According to LDA, MgPb3S2Se2 [R3m] (remark: doubtful: the gap is so narrow that the bands may be inverted) has an electron effective mass m* of 0.24 m₀.